With DFT (r2SCAN), we obtain for Zn2Co2Th in I4/mmm, no. 139 a computed bandgap of 0.00 eV. With r2SCAN+rVV10, we obtain for Ge2As2Te5 in P-3m1 a ΔHf of -0.01 eV/atom.